Computed values

Q: What does HSE06 give for PtRh3 [No. 123]?
A: The density of states within about 0.2 eV of the Fermi level is 0.904 states/eV per atom and the mean Fermi velocity is 5.570 10⁵ m/s.

Task: estimate the LDA result for ZrTi3N4 [I4/mmm].
Answer: density of states within about 0.2 eV of the Fermi level 0.422 states/eV per atom

Q: What does v2-sregTM give for D0a NbNi3 (+1% axial strain in the [010] direction)?
A: The density of states within about 0.2 eV of the Fermi level is 0.665 states/eV per atom.

Q: What does HSE06 give for beta-MoB2?
A: The density of states within about 0.2 eV of the Fermi level is 0.254 states/eV per atom.